glassy Si63C29N8 (at.%, density 2.592 g/cm³) by r2SCAN+rVV10 (remark: a learned potential made the glass) => Young's modulus of elasticity 192 GPa, average distance between bonded atoms 2.038 Å, energy of formation from the elements 0.101 eV/atom, scalar pressure -6.0 GPa
glassy (Ta2O5)0.68(Al2O3)0.32 by r²SCAN (remark: a learned potential made the glass) => static dielectric constant 15.3
glassy (Ta2O5)0.527(SiO2)0.473 by r2SCAN+rVV10 (remark: a learned potential made the glass) => dens. 5.957 g/cm3, Young's modulus of elasticity 84.7 GPa, ⟨CN_cation⟩ 5.09, average distance between bonded atoms 1.862 Å, energy of formation from the elements -3.00 eV/atom
glassy (Al2O3)0.234(SiO2)0.377(GeO2)0.325(Li2O)0.065 by r2SCAN+rVV10 (remark: a learned potential made the glass) => dens. 2.961 g/cm3, Young's modulus of elasticity 76.0 GPa, ⟨CN_cation⟩ 4.16, average distance between bonded atoms 1.758 Å, energy of formation from the elements -2.65 eV/atom
glassy Hf0.71Al0.29O0.742N0.742 by r2SCAN+rVV10 (remark: a learned potential made the glass) => dens. 8.458 g/cm3, Young's modulus of elasticity 171 GPa, ⟨CN_cation⟩ 5.43, average distance between bonded atoms 2.070 Å, energy of formation from the elements -2.56 eV/atom
amorphous Si58B15C14N13 at 2.537 g/cm³ by r2SCAN with HSE06's shift (remark: a learned potential made the glass; this method failed a lab check: refractive index) => refractive index at a wavelength of 633 nm 3.666
glassy (SiO2)0.61(MgO)0.32(TiO2)0.07 by r2SCAN with HSE06's shift (remark: a learned potential made the glass) => calculated Tauc gap energy E_T 4.95 eV, refractive index at a wavelength of 633 nm 1.589
glassy (Al2O3)0.397(La2O3)0.19(SiO2)0.286(TiO2)0.127 by a learned potential => dens. 3.834 g/cm3, number density of atoms 74.23 atoms/nm³, ⟨CN_cation⟩ 5.031
glassy In20Ge16Te64 by r2SCAN+rVV10 (remark: a learned potential made the glass) => dens. 5.633 g/cm3, Young's modulus of elasticity 24.0 GPa, average coordination number Z 3.03, average distance between bonded atoms 2.802 Å, energy of formation from the elements -0.131 eV/atom
amorphous Hf89Ti11 oxide by r2SCAN+rVV10 (remark: a learned potential made the glass) => dens. 8.689 g/cm3, Young's modulus of elasticity 140 GPa, ⟨CN_cation⟩ 6.28, average distance between bonded atoms 2.087 Å, energy of formation from the elements -3.68 eV/atom
glassy (Al2O3)0.242(HfO2)0.335(TiO2)0.323(GeO2)0.099 by r2SCAN with HSE06's shift (remark: a learned potential made the glass) => calculated Tauc gap energy E_T 4.37 eV, refractive index at a wavelength of 633 nm 1.997
amorphous Ge49Te51 by r²SCAN (remark: a learned potential made the glass) => static dielectric constant 29.0